First-principles data

Q: What does r2SCAN+rVV10 give for Rh_2 on unpassivated Si(100) p(2×2) (buckled-dimer reconstruction) (lowest-energy configuration found, surface reaction allowed) (remark: it reacts with the surface, and a lower structure may well be missing)?
A: The minimum Rh–Rh distance within the cluster is 3.13 angstrom, the shortest bond length to surface Si is 2.18 angstrom, the m_s of the cluster (Hirshfeld, net) is 0.0 μB and the adhesion energy relative to the free cluster frozen in its supported geometry (positive = bound) is 9.73 eV.

Q: What does r2SCAN+rVV10 give for Rh6 cluster on freestanding monolayer MoS2 with one in 16 top S atoms missing (energetically best arrangement flat on the substrate)?
A: The minimum Rh–Rh distance within the cluster is 2.45 angstrom, the shortest bond length to surface S is 2.15 angstrom, the Bader net charge on the supported cluster (positive = electron-deficient) is 0.54 e, the m_s of the cluster (Hirshfeld, net) is 2.9 μB and the adhesion energy relative to the free cluster frozen in its supported geometry (positive = bound) is 11.99 eV.

Task: estimate the DFT-PBEsol result for an adsorbed rhodium cluster of 5 atoms on clean distorted cubic TaN(100) (most stable structure that is 3D or stands on the surface) (remark: a soft, vacancy-free slab, unlike the real crystal).
Answer: minimum Rh–Rh distance within the cluster 2.55 angstrom, shortest bond length to surface N 1.97 angstrom, Bader net charge on the supported cluster (positive = electron-deficient) -1.42 e, m_s of the cluster (Hirshfeld, net) 0.0 μB and adhesion energy relative to the free cluster frozen in its supported geometry (positive = bound) 13.07 eV